{"formula": "ordered TiSiSb₀.₅As₀.₅", "sg": "P4mm", "xc": "r2SCAN meta-GGA", "ρ [g cm⁻³]": 5.73, "atomisation energy per atom [eV/atom]": 4.57, "electronic density of states at the Fermi level N(EF) [per eV per atom]": 0.395}
{"formula": "In6Sb2As3P", "sg": "P1", "xc": "r2SCAN+rVV10", "ρ [g cm⁻³]": 5.55, "formation energy with respect to competing phases [meV atom⁻¹]": 18, "atomisation energy per atom [eV/atom]": 3.14}
{"formula": "Co3Ni2BeGe3", "sg": "P63/mcm", "xc": "r2SCAN meta-GGA", "E_form [eV/atom]": -0.07}
{"formula": "Mn3Fe2GaGe2", "sg": "Cmcm", "xc": "r2SCAN meta-GGA", "computed band gap [eV]": 0.00}